the Hg2 S4 Se1 Zn3 (010) surface (Cm) (t_film = 3.9 Å) was studied in GGA-PBEsol, where its electron affinity χ equals 3.88 eV.
Within r²SCAN, the As2 Ga5 P3 (100) surface (C2) (t_film = 8.7 Å) is found to have an electron affinity χ of 3.75 eV.
Within HISS, an antimony substitutional on sulfur (SbS) (site 1 of 2) in a sheet of Br2 S2 Zr1 (25% Sb doping) (remark: doubtful) is found to have an electron affinity χ of 5.04 eV.
Within DFT-LDA, the (100) surface of In3Al2PAs4 (Imm2) (4.1 Å film) is found to have an electron affinity χ of 3.74 eV.